At the r²SCAN level, CsSnCl3 (cesium tin chloride) (Pna21) shows a total magnetic moment per atom of 0.00 μB per atom.

At the r²SCAN level, C1 Li3 Lu3 Si2 (P-62m) shows a total magnetic moment per atom of 0.00 μB per atom.

At the optB86b-vdW level, Ba2 Br1 F2 (P4mm) shows a total magnetic moment per atom of 0.19 μB per atom.

According to r2SCAN+rVV10, LiAlTe2 (lithium aluminum telluride) (Ibam) has a total magnetic moment per atom of 0.00 μB per atom.